Calculated properties

optB88-vdW//rev-vdW-DF2 predicts that the reaction star-C4* → CCC* + C* on Ir(211) (star-C4: three bare carbon atoms around a fourth) (remark: not checked against measurements; the surface itself rearranges) has a reaction energy (each species adsorbed separately) of -0.75 eV. HSE06-D3(BJ)//r²SCAN+rVV10 predicts that the reaction PH2* + H* → PH* + H2(g) (elimination from an adsorbed fragment; the group's H leaves with the other site's H, and its P atom bonds to that site) at neighbouring atoms of two dimers in one row (Ge-PH2 and Ge-H) on otherwise H-covered Si(001) with a (2×1) reconstruction (lateral cell area of 2.36 nm²) (remark: not checked against measurements) has a reaction energy (to the separated products) of 1.47 eV, a reaction energy (to the adsorbed products, before desorption) of 1.39 eV and a desorption energy of the gaseous product of 0.08 eV. RPBE//rev-vdW-DF2 gives SiH2F2_ads → SiH2F_ads + F_ads on silicon-terminated NbSi2(10-12) (remark: not checked against measurements) a reaction energy (each species adsorbed separately) of 0.07 eV. optB88-vdW//rev-vdW-DF2 predicts that the reaction H2O* + O* → 2 OH* on Ru/Si-terminated CsCl-type RuSi(110) (remark: not checked against measurements) has a reaction energy (each species adsorbed separately) of -0.41 eV.